At the PBE0-D3(BJ)/SMD//B3LYP-D4 with 12 explicit outer waters level, the aqueous equilibrium [Cu(NO3)2(H2O)2]⁻ + NO3⁻ ⇌ [Cu(NO3)3(H2O)]²⁻ + H2O (ligand, in any protonation state: nitrate) (remark: the same calculation in ωB97M-V/SMD missed its lab check; the method's mean absolute error on like measurements is 3.3 log units) shows a log10 of the binding constant at 25 °C of -0.4.